GeSi₃Ta₂W₂ (Pmm2) was studied in PET-OMAD-S (machine-learned potential), where its formation energy equals -0.2 eV/atom.
Within PET-OMat-S (machine-learned potential), GeS₄Sb₄ (P-3m1) (remark: doubtful: it includes the strain energy of another functional's geometry) is found to have a formation energy of -0.1 eV/atom.